Calculated properties

Crystal & Symmetry & Theory & Remark & Magnetic moment [μ_B/atom] \\
\hline
Ba$_2$V$_3$(PF$_6$)F$_{18}$ & P1 & HSE06 hybrid DFT & - & 0.00 \\
Ti3Te2 & I4/mmm & r²SCAN+rVV10 & - & 0.00 \\
yttrium tantalum nitride YTa$_3$N$_6$ & R3 & r2SCAN meta-GGA & - & 0.00 \\
hafnium oxide Hf$_3$O$_4$ & C2/c & r2SCAN meta-GGA & - & 0.00 \\
MoCo$_3$Ni$_3$ intermetallic & P2$_1$/m & r2SCAN meta-GGA & the magnetic order is undecided & 0.85 \\
Ta4Mn5CoAl2 & C2/m & r2SCAN meta-GGA & - & 0.26 \\
Ba$_2$LaAg$_2$ intermetallic & C2/m & r2SCAN meta-GGA & - & 0.00 \\
SrMg3In & C2/m & r2SCAN meta-GGA & - & 0.00 \\
Ti7Co3Zn2C7 & P4/mmm & DFT (PBEsol) & the magnetic order is undecided & 0.00 \\
scandium nitride Sc$_3$N & P6$_3$22 & r2SCAN meta-GGA & - & 0.52 \\
palladium titanium sulfide PdTiS$_2$ & P3m1 & r²SCAN+rVV10 & - & 0.00 \\
cobalt iron ruthenium sulfide Co$_2$FeRuS$_5$ & P2$_1$ & r²SCAN+rVV10 & - & 0.00 \\
Be$_3$Sb$_2$P$_4$ & P2$_1$/c & r²SCAN+rVV10 & - & 0.00 \\
lead aluminum fluoride PbAlF$_7$ & P2/c & r2SCAN meta-GGA & - & 0.00 \\
CoInSn$_2$ intermetallic & P2$_1$/m & r2SCAN meta-GGA & the magnetic order is undecided & 0.23 \\
ZrAs$_2$Se$_5$ & C2 & r²SCAN+rVV10 & - & 0.00 \\